* LaSbS₄ (space group #88): HSE06 theoretical Eg 1.4 eV
* Sc6O5N (space group C2/m), (11-1) surface: r²SCAN workfunction 3.2 eV